DFT results

| Crystal | Space group | Functional | Result |
|---|---|---|---|
| Pd3Ti2 | C2/m | r2SCAN | states at the Fermi level 0.75 per eV per atom |
| PdSe2S4Br2 | P-1 | r2SCAN+rVV10 | field gradient Vzz (Se) -41.4 ×10²¹ V/m²; field gradient's asymmetry (Se) 0.26; field gradient Vzz (Br) 38.9 ×10²¹ V/m²; field gradient's asymmetry (Br) 0.09; quadrupole coupling size (Br) 291 MHz; highest NQR line (Br) 145 MHz |
| AgMnS2 | P63/mmc | r2SCAN | electrons per atom (filled shells, Ag 4d) 9.7; band centre from the Fermi level (filled shells, Ag 4d) -4.21 eV; electrons per atom (filled shells, Mn 3d) 5.2; band centre from the Fermi level (filled shells, Mn 3d) -3.59 eV; electrons per atom (filled shells, S 3p) 4.8; band centre from the Fermi level (filled shells, S 3p) -3.67 eV |
| NH4Al(CO3)(OH)2 | Pnma | HSE06 | calculated least direct gap 7.39 eV; calculated band gap with spin-orbit coupling 7.39 eV |
| Ge2InO8Pa | I-4m2 | r2SCAN | field gradient Vzz (In) 7.69 ×10²¹ V/m²; field gradient's asymmetry (In) 0.00; quadrupole coupling size (In) 144 MHz; highest NQR line (In) 23.9 MHz; field gradient Vzz (Pa) 11.9 ×10²¹ V/m²; field gradient's asymmetry (Pa) 0.00 |
| AgBr6Na2Ni | P1 | r2SCAN+U+rVV10 | formation energy -0.94 eV/atom |
| ordered CdSnSb1.5P0.5 | C2 | HSE06 | calculated band gap 0.35 eV |
| InKS2 | C2/c | r2SCAN with spin–orbit coupling | r2SCAN gap with the coupling 2.69 eV |
| CaPd3PtB | P6/mmm | r2SCAN | permittivity at 633 nm (ε1) -1.6; permittivity at 633 nm (ε2) 18 |
| C11H10CdN2O5 | P-1 | r2SCAN+rVV10 | bulk over shear modulus 2.43; longitudinal sound speed 3.68 km/s; transverse sound speed 1.90 km/s; mean sound speed 2.13 km/s; Debye temperature 297 K; minimum lattice thermal conductivity 0.92 W/(m K) |
| LaNiSb | P-6m2 | r2SCAN | reflectance (450 nm) 34 %; reflectance (550 nm) 40 %; reflectance (633 nm) 39 %; reflectance (650 nm) 40 % |
| sulfohalite (ClFNa6O8S2) | - | r2SCAN | field gradient Vzz (O) 13.5 ×10²¹ V/m²; field gradient's asymmetry (O) 0.00; quadrupole coupling size (O) 8.36 MHz; highest NQR line (O) 2.51 MHz; field gradient Vzz (F) 0.00 ×10²¹ V/m² |
| Cl6KTl2Y | P21/c | r2SCAN+rVV10 | energy above hull 24 meV/atom; cohesive energy 3.84 eV/atom; density 4.10 g/cm³; formation energy with spin-orbit coupling -2.015 eV/atom |
| P2PtTh2 | P63/mmc | r2SCAN | reflectance (450 nm) 32 %; reflectance (550 nm) 38 %; reflectance (633 nm) 47 %; reflectance (650 nm) 49 % |
| Br2CGdY | P3m1 | r2SCAN+rVV10 | electron mass (in the ab plane) 0.33 m_e; electron mass (along c) 2.6 m_e |
| Al2Cl8Ti | C2/c | HSE06 | sizes of the largest moments within atomic spheres (Ti) 1.57 μB |